DFT results

* V2W3N5 (space group P-6m2), titanium dopant on a vanadium site (Ti_V), sublattice concentration 1/8: r2SCAN+D3(BJ) (remark: doubtful: the cells may differ in a second way, such as a distortion that only some of them made, so their differences needn't come from the stated change) substitutional energy -1.3 eV
* β′-MoO3: HSE06 (remark: doubtful: it includes the strain energy of another functional's geometry) ΔE_f -1.9 eV/atom; vs observed: MoO3 (orthorhombic MoO3 type, Pnma): formation enthalpy -180.3 kcal/mol (298 K)
* HfAu5 (010) surface (space group C2/m), t_film = 7.9 Å: r2SCAN average nearest-neighbor distance 2.810 Å, slab thickness d between the centres of the outermost atoms 6.038 Å, closest atom–atom distance 2.754 Å
* TaV2Ge6 (space group C222): r2SCAN+rVV10 electronic density of states near the Fermi level (within about 0.4 eV) 0.420 states/eV per atom